crystal	space group	method	L* (CIELAB colour)	redness (a*)	color parameter b*	C*
AgGa₂Te₄	P-42m	r²SCAN+rVV10	56	-1	-9	9
Sr2Ni2GeN	Immm	r²SCAN	77	-7	9	11
MgZn₅	P6/mmm	r²SCAN	86	3	-5	5
Y3Pt4Ga2	C2/m	r²SCAN	75	4	4	6
Sr2Ga3Ge	Fmmm	r²SCAN	75	-6	6	9
La₂Rh₃As	R-3m	r²SCAN	78	2	5	5
Ir₇Al	Fm-3m	r²SCAN	87	1	0.00	1
BaRh₂Ge₂	Fddd	r²SCAN	69	3	1	3
Mg8RhGa2	C2/m	r²SCAN	86	0.00	-1	1
CaSc3Rh4	R-3m	r²SCAN	76	4	24	24
Hf₂ZrBi	P2₁/m	r²SCAN	74	2	2	2
La₆ZnAl₅	Cmmm	r²SCAN	81	1	-9	9